## h-BN [P63/mmc], C on B's site next to N on B's site, at the measured lattice, charge -1, C1 symmetry, atom: the defect's N, with 2 N as neighbours
r²SCAN results
remark: the structure may be metastable in r2SCAN
N–N–N angle: 110 degrees